We ran r2SCAN shifted to the HSE06 gap on Tm$_2$H$_4$S in R-3m (remark: 4f levels left out) and found that its calculated absorption onset energy minus bandgap is 0.31 eV, its photon energy at which the direct absorption coefficient reaches 10 μm⁻¹ is 3.12 eV, its direct absorption coefficient at 589 nm is 4.4 per μm and its ideal PCE at 0.5 μm absorber thickness (direct transitions only) is 17.0 %.

We ran r2SCAN+U shifted to the HSE06 gap on CrTi(PO$_4$)$_2$ in P1 and found that its calculated absorption onset energy minus bandgap is 0.01 eV, its photon energy at which the direct absorption coefficient reaches 10 μm⁻¹ is 1.63 eV, its direct absorption coefficient at 589 nm is 0.79 per μm and its ideal PCE at 0.5 μm absorber thickness (direct transitions only) is 21.6 %.

We ran r2SCAN+rVV10 shifted to the HSE06 gap on Tl2Pb3US6 in No. 12 and found that its calculated absorption onset energy minus bandgap is 0.63 eV, its photon energy at which the direct absorption coefficient reaches 10 μm⁻¹ is 3.15 eV, its direct absorption coefficient at 589 nm is 0.63 per μm and its ideal PCE at 0.5 μm absorber thickness (direct transitions only) is 12.4 %.

We ran r2SCAN+rVV10 shifted to the HSE06 gap on rubidium yttrium magnesium telluride (RbYMgTe$_3$) in Cmcm and found that its calculated absorption onset energy minus bandgap is 0.16 eV, its photon energy at which the direct absorption coefficient reaches 10 μm⁻¹ is 3.03 eV, its direct absorption coefficient at 589 nm is 0.00 per μm and its ideal PCE at 0.5 μm absorber thickness (direct transitions only) is 10.8 %.

When ordered Sr$_{0.5}$Ca$_{0.5}$N in C2/m is calculated with r2SCAN shifted to the HSE06 gap, the calculated absorption onset energy minus bandgap is 0.13 eV, the photon energy at which the direct absorption coefficient reaches 10 μm⁻¹ is 1.51 eV, the direct absorption coefficient at 589 nm is 19 per μm and the ideal PCE at 0.5 μm absorber thickness (direct transitions only) is 29.3 %.

When barium titanium arsenide (Ba$_5$Ti$_2$As$_6$) in Pbam is calculated with r2SCAN+rVV10 shifted to the HSE06 gap, the calculated absorption onset energy minus bandgap is 0.47 eV, the photon energy at which the direct absorption coefficient reaches 10 μm⁻¹ is 1.56 eV, the direct absorption coefficient at 589 nm is 19 per μm and the ideal PCE at 0.5 μm absorber thickness (direct transitions only) is 18.1 %.

We ran r2SCAN shifted to the HSE06 gap on lithium cerium neptunium selenide (Li$_3$Ce$_2$NpSe$_6$) in C2/m and found that its calculated absorption onset energy minus bandgap is 0.14 eV, its photon energy at which the direct absorption coefficient reaches 10 μm⁻¹ is 2.75 eV, its direct absorption coefficient at 589 nm is 0.31 per μm and its ideal PCE at 0.5 μm absorber thickness (direct transitions only) is 15.2 %.

When AuCrGeSe3 in Cmcm is calculated with r2SCAN shifted to the HSE06 gap, the calculated absorption onset energy minus bandgap is 0.34 eV, the photon energy at which the direct absorption coefficient reaches 10 μm⁻¹ is 1.57 eV, the direct absorption coefficient at 589 nm is 29 per μm and the ideal PCE at 0.5 μm absorber thickness (direct transitions only) is 20.8 %.

When Y2TiVO6 in P21/c is calculated with r2SCAN+U shifted to the HSE06 gap, the calculated absorption onset energy minus bandgap is 0.05 eV, the photon energy at which the direct absorption coefficient reaches 10 μm⁻¹ is 2.01 eV, the direct absorption coefficient at 589 nm is 19 per μm and the ideal PCE at 0.5 μm absorber thickness (direct transitions only) is 22.3 %.

We ran r2SCAN shifted to the HSE06 gap on silver copper fluoride (Ag$_6$CuF$_8$) in C2/m and found that its calculated absorption onset energy minus bandgap is 0.87 eV, its photon energy at which the direct absorption coefficient reaches 10 μm⁻¹ is 3.66 eV, its direct absorption coefficient at 589 nm is 0.00 per μm and its ideal PCE at 0.5 μm absorber thickness (direct transitions only) is 5.9 %.

When lithium strontium cerium chloride (Li$_2$SrCeCl$_8$) in P2/m is calculated with r2SCAN+rVV10 shifted to the HSE06 gap, the calculated absorption onset energy minus bandgap is 0.13 eV, the photon energy at which the direct absorption coefficient reaches 10 μm⁻¹ is 3.18 eV, the direct absorption coefficient at 589 nm is 0.00 per μm and the ideal PCE at 0.5 μm absorber thickness (direct transitions only) is 7.2 %.

When mercury zirconium iodide (HgZr$_2$I$_4$) in C2/m is calculated with r2SCAN+rVV10 shifted to the HSE06 gap, the calculated absorption onset energy minus bandgap is 0.14 eV, the photon energy at which the direct absorption coefficient reaches 10 μm⁻¹ is 1.01 eV, the direct absorption coefficient at 589 nm is 16 per μm and the ideal PCE at 0.5 μm absorber thickness (direct transitions only) is 20.8 %.

We ran r2SCAN+rVV10 shifted to the HSE06 gap on GeSi$_2$H in P-3m1 and found that its calculated absorption onset energy minus bandgap is 0.26 eV, its photon energy at which the direct absorption coefficient reaches 10 μm⁻¹ is 3.08 eV, its direct absorption coefficient at 589 nm is 0.53 per μm and its ideal PCE at 0.5 μm absorber thickness (direct transitions only) is 16.7 %.

We ran r2SCAN+rVV10 shifted to the HSE06 gap on K2ThSnTe4 in P2/m and found that its calculated absorption onset energy minus bandgap is 0.82 eV, its photon energy at which the direct absorption coefficient reaches 10 μm⁻¹ is 2.36 eV, its direct absorption coefficient at 589 nm is 0.69 per μm and its ideal PCE at 0.5 μm absorber thickness (direct transitions only) is 13.4 %.

When BaIn2ThTe4 in P2/m is calculated with r2SCAN+rVV10 shifted to the HSE06 gap, the calculated absorption onset energy minus bandgap is 0.90 eV, the photon energy at which the direct absorption coefficient reaches 10 μm⁻¹ is 1.97 eV, the direct absorption coefficient at 589 nm is 13 per μm and the ideal PCE at 0.5 μm absorber thickness (direct transitions only) is 6.1 %.

When Ba$_2$NAt in R-3m is calculated with r2SCAN+rVV10 shifted to the HSE06 gap, the calculated absorption onset energy minus bandgap is 0.43 eV, the photon energy at which the direct absorption coefficient reaches 10 μm⁻¹ is 2.95 eV, the direct absorption coefficient at 589 nm is 0.15 per μm and the ideal PCE at 0.5 μm absorber thickness (direct transitions only) is 12.4 %.

We ran r2SCAN+rVV10 shifted to the HSE06 gap on strontium plutonium bromide (SrPuBr$_6$) in R-3 and found that its calculated absorption onset energy minus bandgap is 0.02 eV, its photon energy at which the direct absorption coefficient reaches 10 μm⁻¹ is 2.67 eV, its direct absorption coefficient at 589 nm is 0.75 per μm and its ideal PCE at 0.5 μm absorber thickness (direct transitions only) is 19.6 %.

We ran r2SCAN+U shifted to the HSE06 gap on CaMn$_2$Si$_4$O$_{12}$ in P1 and found that its calculated absorption onset energy minus bandgap is 0.06 eV, its photon energy at which the direct absorption coefficient reaches 10 μm⁻¹ is 5.02 eV, its direct absorption coefficient at 589 nm is 0.00 per μm and its ideal PCE at 0.5 μm absorber thickness (direct transitions only) is 8.9 %.

When copper gallium aluminum sulfide (Cu$_2$GaAlS$_4$) in I-42m is calculated with r2SCAN shifted to the HSE06 gap, the calculated absorption onset energy minus bandgap is 0.08 eV, the photon energy at which the direct absorption coefficient reaches 10 μm⁻¹ is 3.46 eV, the direct absorption coefficient at 589 nm is 0.00 per μm and the ideal PCE at 0.5 μm absorber thickness (direct transitions only) is 15.8 %.

When calcium zirconium iridium oxide (CaZrIrO$_6$) in P-31c is calculated with r2SCAN shifted to the HSE06 gap, the calculated absorption onset energy minus bandgap is 0.08 eV, the photon energy at which the direct absorption coefficient reaches 10 μm⁻¹ is 2.29 eV, the direct absorption coefficient at 589 nm is 0.90 per μm and the ideal PCE at 0.5 μm absorber thickness (direct transitions only) is 19.5 %.

We ran r2SCAN+rVV10 shifted to the HSE06 gap on Cs2CrRhS4 in C2/c and found that its calculated absorption onset energy minus bandgap is 0.02 eV, its photon energy at which the direct absorption coefficient reaches 10 μm⁻¹ is 1.21 eV and its ideal PCE at 0.5 μm absorber thickness (direct transitions only) is 30.6 %.

We ran r2SCAN+U shifted to the HSE06 gap on barium titanium fluoride (Ba$_2$Ti$_2$F$_{11}$) in P3$_2$21 and found that its calculated absorption onset energy minus bandgap is 0.00 eV, its photon energy at which the direct absorption coefficient reaches 10 μm⁻¹ is 0.50 eV and its direct absorption coefficient at 589 nm is 0.00 per μm.

When ScCrAsO$_6$ in P4$_2$nm is calculated with r2SCAN+U shifted to the HSE06 gap, the calculated absorption onset energy minus bandgap is 0.05 eV, the photon energy at which the direct absorption coefficient reaches 10 μm⁻¹ is 2.00 eV, the direct absorption coefficient at 589 nm is 16 per μm and the ideal PCE at 0.5 μm absorber thickness (direct transitions only) is 28.5 %.

When GaSiAsS in P3m1 is calculated with r2SCAN+rVV10 shifted to the HSE06 gap, the calculated absorption onset energy minus bandgap is 0.66 eV, the photon energy at which the direct absorption coefficient reaches 10 μm⁻¹ is 3.06 eV, the direct absorption coefficient at 589 nm is 0.00 per μm and the ideal PCE at 0.5 μm absorber thickness (direct transitions only) is 10.8 %.

When NbSe$_2$IBr in P-1 is calculated with r2SCAN+rVV10 shifted to the HSE06 gap, the calculated absorption onset energy minus bandgap is 0.25 eV, the photon energy at which the direct absorption coefficient reaches 10 μm⁻¹ is 3.01 eV, the direct absorption coefficient at 589 nm is 1.2 per μm and the ideal PCE at 0.5 μm absorber thickness (direct transitions only) is 19.1 %.

We ran r2SCAN+rVV10 shifted to the HSE06 gap on RbLiNpTe3 in Cmcm and found that its calculated absorption onset energy minus bandgap is 0.08 eV, its photon energy at which the direct absorption coefficient reaches 10 μm⁻¹ is 1.72 eV, its direct absorption coefficient at 589 nm is 17 per μm and its ideal PCE at 0.5 μm absorber thickness (direct transitions only) is 29.7 %.

We ran r2SCAN shifted to the HSE06 gap on Ba$_2$CmF$_8$ in C2/m and found that its calculated absorption onset energy minus bandgap is 0.47 eV, its photon energy at which the direct absorption coefficient reaches 10 μm⁻¹ is 2.70 eV, its direct absorption coefficient at 589 nm is 0.00 per μm and its ideal PCE at 0.5 μm absorber thickness (direct transitions only) is 13.1 %.

We ran r2SCAN shifted to the HSE06 gap on PrYCu2O2S2 in P4mm (remark: 4f levels left out) and found that its calculated absorption onset energy minus bandgap is 0.06 eV, its photon energy at which the direct absorption coefficient reaches 10 μm⁻¹ is 3.65 eV, its direct absorption coefficient at 589 nm is 0.00 per μm and its ideal PCE at 0.5 μm absorber thickness (direct transitions only) is 7.3 %.

When Ra3CoO5 in I4/mcm is calculated with r2SCAN+U shifted to the HSE06 gap, the calculated absorption onset energy minus bandgap is 0.26 eV, the photon energy at which the direct absorption coefficient reaches 10 μm⁻¹ is 3.19 eV, the direct absorption coefficient at 589 nm is 0.22 per μm and the ideal PCE at 0.5 μm absorber thickness (direct transitions only) is 15.6 %.

When lanthanum osmium oxide (La$_2$OsO$_5$) in I4/m is calculated with r2SCAN shifted to the HSE06 gap, the calculated absorption onset energy minus bandgap is 0.14 eV, the photon energy at which the direct absorption coefficient reaches 10 μm⁻¹ is 2.40 eV, the direct absorption coefficient at 589 nm is 2.8 per μm and the ideal PCE at 0.5 μm absorber thickness (direct transitions only) is 14.0 %.

When Sr3LaCu4O8 in Pmc21 is calculated with r2SCAN shifted to the HSE06 gap, the calculated absorption onset energy minus bandgap is 0.49 eV, the photon energy at which the direct absorption coefficient reaches 10 μm⁻¹ is 3.17 eV, the direct absorption coefficient at 589 nm is 0.00 per μm and the ideal PCE at 0.5 μm absorber thickness (direct transitions only) is 5.5 %.

When manganese platinum sulfide (Mn$_2$PtS$_6$) in C2/m is calculated with r2SCAN+rVV10 shifted to the HSE06 gap, the calculated absorption onset energy minus bandgap is 0.33 eV, the photon energy at which the direct absorption coefficient reaches 10 μm⁻¹ is 1.62 eV, the direct absorption coefficient at 589 nm is 39 per μm and the ideal PCE at 0.5 μm absorber thickness (direct transitions only) is 24.4 %.